Simulation summary

* orthorhombic CaAgZn (space group No. 44): r2SCAN number of electrons in occupied 4d states per Ag atom 9.9, normalized first moment of the occupied Ag 4d projected density of states about E$_{F}$ -5.13 eV, number of electrons in occupied 3d states per Zn atom 10, normalized first moment of the occupied Zn 3d projected density of states about E$_{F}$ -7.42 eV
* tetragonal ScIr$_{2}$Zn (space group No. 123): r2SCAN number of electrons in occupied 3d states per Sc atom 1.9, normalized first moment of the occupied Sc 3d projected density of states about E$_{F}$ -2.48 eV, number of electrons in occupied 5d states per Ir atom 8.2, normalized first moment of the occupied Ir 5d projected density of states about E$_{F}$ -2.45 eV, number of electrons in occupied 3d states per Zn atom 10, normalized first moment of the occupied Zn 3d projected density of states about E$_{F}$ -6.93 eV
* LaNi3Cu9 (space group C2/m): r2SCAN number of electrons in occupied 5d states per La atom 2.5, normalized first moment of the occupied La 5d projected density of states about E$_{F}$ -3.22 eV, number of electrons in occupied 4f states per La atom 0.2, normalized first moment of the occupied La 4f projected density of states about E$_{F}$ -2.26 eV, number of electrons in occupied 3d states per Ni atom 9.0, normalized first moment of the occupied Ni 3d projected density of states about E$_{F}$ -1.67 eV
* orthorhombic Ba$_{3}$Zn$_{2}$Sn$_{3}$ (space group No. 63): r2SCAN number of electrons in occupied 5p states per Sn atom 3.9, normalized first moment of the occupied Sn 5p projected density of states about E$_{F}$ -2.06 eV